Calculated properties

An antimony vacancy (V_{Sb}) in orthorhombic BaCaMgPSb in Cmc2₁ was studied in HSE06 (remark: further charges may be stable), where its (1+/2+) defect level above the top of the valence band equals 0.44 eV, its (1+/2+) defect level below the bottom of the conduction band equals 0.86 eV, its (0/1+) defect level above the top of the valence band equals 1.28 eV and its (0/1+) defect level below the bottom of the conduction band equals 0.02 eV. Within HSE06, antisite nitrogen on the boron sublattice (N_{B}) in h-BN (remark: further charges may be stable) is found to have a (1+/2+) defect level above the top of the valence band of 0.05 eV, a (1+/2+) defect level below the bottom of the conduction band of 5.46 eV, a (0/1+) defect level above the top of the valence band of 1.91 eV and a (0/1+) defect level below the bottom of the conduction band of 3.61 eV. A carbon vacancy (V_{C}) in monoclinic C₁₅H₁₀CdO₆ in P2/c (4g site at (0.24, 0.37, 0.13)) was studied in DD-RSH-CAM, where its (0/1+) defect level above the top of the valence band equals 0.62 eV and its (0/1+) defect level below the bottom of the conduction band equals 3.99 eV. A boron-for-nitrogen substitution (B_{N}) in orthorhombic N₂OSi₂ in Cmc2₁ was studied in HSE06 (remark: further charges may be stable), where its (2+/4+) defect level above the top of the valence band equals 0.46 eV, its (2+/4+) defect level below the bottom of the conduction band equals 6.13 eV, its (0/2+) defect level above the top of the valence band equals 0.66 eV, its (0/2+) defect level below the bottom of the conduction band equals 5.92 eV, its (1−/0) defect level above the top of the valence band equals 3.18 eV and its (1−/0) defect level below the bottom of the conduction band equals 3.40 eV. A bromine vacancy (V_{Br}) in orthorhombic BrIPb in Pnma was studied in DD-RSH-CAM (remark: further charges may be stable), where its (1−/1+) defect level above the top of the valence band equals 2.71 eV and its (1−/1+) defect level below the bottom of the conduction band equals 0.92 eV. An aluminum-for-antimony substitution (Al_{Sb}) in triclinic S₃Sb₂ in P1̄ was studied in HSE06 (remark: further charges may be stable), where its (1−/0) defect level above the top of the valence band equals 1.56 eV, its (1−/0) defect level below the bottom of the conduction band equals 0.88 eV, its (2−/1−) defect level above the top of the valence band equals 2.42 eV and its (2−/1−) defect level below the bottom of the conduction band equals 0.02 eV. A vanadium-for-yttrium substitution in triclinic BaF₂O₇Si₂Y₂ in P1̄ was studied in HSE06, where its (1+/2+) defect level above the top of the valence band equals 0.48 eV, its (1+/2+) defect level below the bottom of the conduction band equals 6.45 eV, its (0/1+) defect level above the top of the valence band equals 1.83 eV, its (0/1+) defect level below the bottom of the conduction band equals 5.10 eV, its (1−/0) defect level above the top of the valence band equals 3.96 eV and its (1−/0) defect level below the bottom of the conduction band equals 2.97 eV. Ge on Al's site next to Li on Al's site in wurtzite AlN in P63mc was studied in r²SCAN, where its (0/1+) defect level above the top of the valence band equals 0.19 eV and its (1−/0) defect level above the top of the valence band equals 0.88 eV. Interstitial hydrogen (Hᵢ) in monoclinic Cu₂MgSSiTe₃ in Cm was studied in r2SCAN+rVV10 with HSE06 band edges, where its (1−/1+) defect level above the top of the valence band equals 0.46 eV and its (1−/1+) defect level below the bottom of the conduction band equals 1.26 eV. A lithium-for-cadmium substitution (Li_{Cd}) in wurtz-kesterite Ag₂CdS₄Sn was studied in HSE06 (remark: further charges may be stable), where its (1−/1+) defect level above the top of the valence band equals 0.17 eV and its (1−/1+) defect level below the bottom of the conduction band equals 1.42 eV. A fluorine-for-sulfur substitution (F_{S}) in tetragonal Ag₂GeHgS₄ in I4̄2m was studied in r2SCAN with HSE06 band edges, where its (0/1+) defect level above the top of the valence band equals 1.22 eV and its (0/1+) defect level below the bottom of the conduction band equals 0.01 eV. A fluorine-for-selenium substitution (F_{Se}) in tetragonal AgAl₂CuSe₄ in I4̄2m was studied in HSE06, where its (1−/1+) defect level above the top of the valence band equals 1.17 eV and its (1−/1+) defect level below the bottom of the conduction band equals 0.57 eV.